DFT results

| Compound | System | Theory | Remark | Adsorption energy before reaction (negative if bound) [eV] | Reaction energy (from the separated reactants to the separated products) [eV] | Reaction energy (from the separated reactants to the adsorbed products, before desorption) [eV] | Desorption energy of the gaseous product [eV] |
|---|---|---|---|---|---|---|---|
| α-cristobalite SiO2(101) surface with a single-silanol density of 4.9 nm⁻² | reaction O-ZnMe* + H → O-Zn(CH2)* + H2 (hydrogen abstraction by a radical; following O-H* + ZnMe2 → O-ZnMe* + CH4; the grafted Zn is bonded to one O of the surface), 1.63 nm² slab cell | RPBE//r2SCAN+rVV10 | not checked against measurements | 0.09 | -0.10 | -0.07 | -0.03 |